Computed values

gas-phase reaction Rh(allyl)(chd) → Rh(allyl) + chd, chd: 1,3-cyclohexadiene
functional: PBE0-D3(BJ)
r_min(Rh–C), leaving ligand, reactant: 2.102 angstrom
longest Rh-C contact to the leaving ligand before dissociation, in the reactant: 2.172 angstrom
Wiberg-Mayer bond order to the leaving group (total): 1.63
q_Bader(leaving ligand) in the reactant: -0.12 e
bond snapping energy (electronic, unrelaxed fragments): 383 kJ mol⁻¹